DFT results

Within r2SCAN-D4//ωB97X-D3(BJ), the dissociative (e,2e) reaction of gas-phase WOBr leading to neutral WO and the Br⁺ ion (remark: not checked against measurements; a ground state's spin is unsure) is found to have a thermochemical threshold E_th(0 K) of 16.17 eV.

Within PBEsol (partly with r2SCAN force constants) + T-matrix, beryllium incorporated on the carbon sublattice in 3C-SiC (neutral defect with 2 unpaired electrons) (remark: not checked against measurements; leaves out scattering by the defect's spin or reorientation; from a small supercell, whose images affect the defect strongly) is found to have a phonon frequency at the scattering resonance of 3.6 THz.

Within binary-encounter-Bethe (BEB) theory on Hartree-Fock orbitals with an ωB97M-V threshold, gaseous RhCp(C4H6) (name: (butadiene)(cyclopentadienyl)rhodium) (remark: not checked against measurements; Hartree-Fock's electronic state may differ from DFT's) is found to have a total electron ionization (EI) cross-section maximum of 25.7 Å² and a peak position of the electron-impact ionization cross section of 75 eV.

clean Pd-terminated Pd2Si(11-20) surface (Fe2P-type structure) (surface termination: first layer 0.44 Å above second layer ((Pd)), primitive in-plane cell) was studied in r²SCAN, where its relative change of the spacing between the first and second atomic layers on relaxation equals 30.9 %.